Computed values

When a freestanding ZrO<sub>2</sub> membrane with (111) faces and 5 cation layers, derived from the polar oIII polymorph (Pca2_1) (polar c axis, coverage of 5 H<sub>2</sub>O per 46 Å² on each face) is calculated with r²SCAN on r²SCAN+rVV10 geometries (remark: not checked against measurements), the energy of the crystal that it was cut from relative to the bulk monoclinic (P21/c) phase is 50.0 meV per cation.

We ran r²SCAN+rVV10 on a free-standing (011) film of 8 cation layers cut from polar orthorhombic (Pca21) HfO2 (polar axis c, with 1 H2O taken up on each face per 37 Å² cell) (remark: not checked against measurements) and found that its energy of the crystal that it was cut from relative to the bulk monoclinic (P21/c) phase is 44.8 meV per cation.

When a freestanding Hf<sub>0.5</sub>Zr<sub>0.5</sub>O<sub>2</sub> membrane with (101) faces and 16 cation layers, derived from the polar oIII polymorph (Pca2_1) (spontaneous polarization along c, Hf/Zr/Hf/Zr plane sequence, bare slab) is calculated with LDA on r²SCAN+rVV10 geometries (remark: not checked against measurements), the energy of the crystal that it was cut from relative to the bulk monoclinic (P21/c) phase is 43.3 meV per cation.